* Si(100)-(2×1) with coadsorbed OH and H (one pair per dimer, all OH along one edge of the dimer row), band of the symmetric C-H stretch of CH2 bonded to C and N (the lower in wavenumber of 2 such; one mode per cell) at the reacting site after the step O-H* + Hf(NEtMe)4 → O-Hf(NEtMe)3* + HNEtMe, A_cell = 1.2 nm²: rev-vdW-DF2 (remark: the product may have lower forms) vibrational frequency in the harmonic approximation 2835 1/cm